Simulation summary

A neutral vacant Cr site in Cr2ZnTe4 (Fd-3m, no. 227) (28-atom supercell, elemental reference states) was studied in PET-OMat-S (machine-learned potential), where its formation energy equals 1.67 eV. the Mg2BN2Br (010) surface (C2/c, no. 15) (9.9 Å thin film) was studied in HSE, where its electron affinity (EA) equals 2.49 eV. the LiCsI2 (001) surface (P4/nmm, no. 129) (10.5 Å thin film) was studied in GW (G0W0 from PBEsol), where its calculated minimum direct energy gap equals 6.133 eV. Within HSE, zeta′-SnAu5 is found to have a density of states within about 0.4 eV of the Fermi energy of 0.229 states/eV per atom.